Simulation summary

Task: estimate the r²SCAN result for CaSn₂As₂ (space group R-3m, rhombohedral).
Answer: ΔEf -0.61 eV per atom

Task: estimate the r²SCAN result for Cs₂Sn₂Se₃ (space group P2₁3, cubic).
Answer: ΔEf -0.90 eV per atom

Task: estimate the PBEsol+DMFT at 600 K with a fixed double counting, paramagnetic result for Ba₈Mo₈O₂₃ (space group I4/mmm, tetragonal) (double counting: fixed, bands: pbesol, kelvin: 600).
Answer: PM-state E_gap (DMFT) 0.0 eV, m*/m_band (DMFT) 2.10, linear specific-heat coefficient γ (DMFT, per f.u.) 113.7 mJ/(mol K²), maximum persistent local moment μ_loc (one Cartesian component, paramagnetic DMFT) 1.36 μB and largest single-axis instantaneous local moment from dynamical mean-field theory 2.15 μB

Q: What does HSE06 give for (CH₃F)₂(Cl₂) (space group C2/m, monoclinic)?
A: The theoretical energy band gap is 4.55 eV.